Calculated properties

| compound | system | theory | remark | result |
|---|---|---|---|---|
| the reaction N2H4* → NH2NH* + H* on Ru(10-15) precovered with 1.8 (Cp) per nm² | 1.69 nm² cell | r2SCAN+rVV10//rev-vdW-DF2 | the same calculation in rev-vdW-DF2 missed its lab check on clean surfaces' barriers | Ea from the adsorbed reactant 0.71 eV; activation barrier for the back reaction starting from separately adsorbed products 1.37 eV |
| dissociation of adsorbed N2H4 into 2 adsorbed NH2 on Ir(211) at a F precoverage of 12.8 nm⁻² | cell cross-section 1.09 nm^2 | RPBE//rev-vdW-DF2 | the layer rearranges into a higher form than its reference, and a lower one may exist | Ea from the adsorbed reactant 1.53 eV; activation barrier for the back reaction starting from separately adsorbed products 1.19 eV; difference in gas-referenced transition-state energy between the covered and clean surfaces (covered − clean) 0.21 eV |
| the reaction Rh(MeCp)(chd)* → Rh(MeCp)* + chd* on Rh(211) | chd: 1,3-cyclohexadiene | RPBE//rev-vdW-DF2 | an adsorbate's ring lies on the surface, and has nearly left its metal; DFT didn't follow the whole path | Ea from the adsorbed reactant 0.03 eV |
| the reaction Pt(CH3)3(Cp)* → Pt(cyclo[CCHCHCHCH])(CH3)3* + H* on Si-terminated PtSi(011) (axes b < a < c) precovered with 17.7 Pt per nm² | 1.58 nm² cell | r2SCAN+rVV10//rev-vdW-DF2 | the same calculation in rev-vdW-DF2 missed its lab check on clean surfaces' barriers; an adsorbed state may be short-lived; the surface itself rearranges | Ea from the adsorbed reactant 1.01 eV |
| CH2CH(ads) → CH2(ads) + CH(ads) on mixed-terminated (Co/Si) CoSi2(110) | - | rev-vdW-DF2 | this method missed its lab check | Ea from the adsorbed reactant 1.16 eV |
| CH3OH* dissociation to CH3O* + H* on CO/Mo(110) with 7.1 CO species/nm² | cell cross-section 1.12 nm^2 | optB88-vdW//rev-vdW-DF2 | the same calculation in rev-vdW-DF2 missed its lab check on clean surfaces' barriers; the barrier may be too high, as the path starts above the reactants' lowest state | Ea from the adsorbed reactant 0.56 eV; activation barrier for the back reaction starting from separately adsorbed products 1.64 eV; difference in gas-referenced transition-state energy between the covered and clean surfaces (covered − clean) -0.15 eV |
| reaction Ti(CH3CH(CH3)O)4* → Ti(CH3CH(CH3)O)3(CH3C(CH3)O)* + H* on Si-terminated C54-TiSi2(111) precovered with 7.7 CH3 per nm² | cell cross-section 1.82 nm^2 | RPBE//rev-vdW-DF2 | the surface itself rearranges; an adsorbed state may be short-lived; a lower path may have been missed; the reactant is unbound in this method, so this means little | Ea from the adsorbed reactant 2.54 eV |
| reaction Ni(EtCp)2* → Ni(cyclo[C(CHCH3)CHCHCHCH])(EtCp)* + H* on Al-terminated Ni2Al3(10-11) | - | rev-vdW-DF2 | this method missed its lab check | Ea from the adsorbed reactant 1.06 eV; saddle-point energy with respect to the gaseous reactant -1.04 eV |